First-principles data

Sn3Ge3SeS2Te3 (space group Cm) | LDA | energy of mixing ΔE_mix (reference states: SnGeSeTe and SnGeSTe, both in space group R3m): 2.252 meV per atom
alpha-tin, neutral monovacancy (V_Sn), calculated in a cell of 32 atoms | r2SCAN+D3(BJ)-ATM | density of states within about 0.4 eV of the Fermi energy: 0.292 states/eV per atom